First-principles data

* FeCo$_{2}$B in #62: GGA-PBEsol volume per atom 9.2 Å^3/atom